| formula | symmetry | method | largest atomic moment [μB] | magnetisation [T] | lead of parallel spins over the best other order [meV per magnetic atom] |
|---|---|---|---|---|---|
| copper(II) uranate (CuUO4) | P2_1/c | r2SCAN | 0.64 | 0.00 | -7 |